DFT results

DD-r2SCAN + one-dimensional multiphonon theory with HSE06 coupling gives a Ni$_{\mathrm{Hf}}$ center in m-HfO$_{2}$ (net spin 1 μB at charge +1 and 2 μB at charge 0) (remark: the same atoms are lower as another defect; the spin is unsure; the carrier changes its orbital on the way; the host also self-traps holes; from an extrapolated curve; such values missed their lab check badly, and real capture can be far faster) a direct NMP hole capture cross section, 300 K, charge state 0 of 7.9e-16 cm².